Computed values

1. monoclinic Y₂LaScSi₄O₁₄ (C2, no. 5): PBE0 (remark: doubtful: it includes the strain energy of another functional's geometry) mixing enthalpy with respect to C2 YScSi₂O₇ and C2 YLaSi₂O₇ 21.10 meV atom⁻¹